Computed values

DFT-HSE06 gives Al on B's site next to B on N's site in h-BN (P63/mmc) (at the measured lattice, charge +1, spin 1/2, about Cs symmetry, nucleus: N with 3 B at 1.45 Å, 3.13 Å from the atom with the most spin) a smallest-magnitude principal value of the ¹⁴N hyperfine tensor of 1.50 MHz, a ¹⁴N principal hyperfine coupling constant (middle by magnitude) of 1.56 MHz, a principal ¹⁴N hyperfine coupling constant of largest magnitude of 4.06 MHz and a core contribution to A_iso(¹⁴N) of -0.71 MHz. DFT-HSE06 gives the vacancy-S pair (V_Al–S_N) in AlN (charge -1, spin 1/2, about C1 symmetry, nucleus: N with 4 Al at 1.88 to 1.90 Å, 2.89 Å from the atom with the most spin, the higher in isotropic coupling's size of 2 such) a smallest-magnitude principal value of the ¹⁴N hyperfine tensor of 1.94 MHz, a ¹⁴N principal hyperfine coupling constant (middle by magnitude) of 1.95 MHz, a principal ¹⁴N hyperfine coupling constant of largest magnitude of 8.75 MHz and a core contribution to A_iso(¹⁴N) of -2.09 MHz.